{"formula": "Sr2HfAlO6", "sg": "Fm-3m", "case": "Ca atom occupying a Sr lattice site, 1 in 8", "xc": "HSEsol", "electronic DOS in a window of about ±0.4 eV centered on the Fermi energy [states/eV per atom]": 0.360}
{"formula": "Sc2RhPd", "sg": "P4/mmm", "case": "(110) surface plane, 9.0 Å film", "xc": "r2SCAN+SOC", "electronic DOS in a window of about ±0.2 eV centered on the Fermi energy [states/eV per atom]": 0.659}